We ran GGA-PBEsol on O(i)–V(Ta) in tetragonal tantalum trialuminide (I4/mmm) (Strukturbericht D0_22) (remark: not checked against measurements) and found that its formation energy relative to that of O's most stable site (extreme Al-rich limit, where a native defect costs no energy) is 0.00 eV, its formation energy relative to that of O's most stable site (extreme Ta-rich limit, where a native defect costs no energy) is 0.37 eV and its formation energy relative to that of O's most stable site (chemical potentials midway between their two extremes) is 0.00 eV.
We ran r²SCAN on interstitial O next to a vacancy of Al in Al3Y (P63/mmc) (in a hole beside the vacant site) (remark: not checked against measurements) and found that its formation energy relative to that of O's most stable site (extreme Al-rich limit, where a native defect costs no energy) is 1.58 eV, its formation energy relative to that of O's most stable site (extreme Y-rich limit, where a native defect costs no energy) is 0.40 eV and its formation energy relative to that of O's most stable site (chemical potentials midway between their two extremes) is 0.99 eV.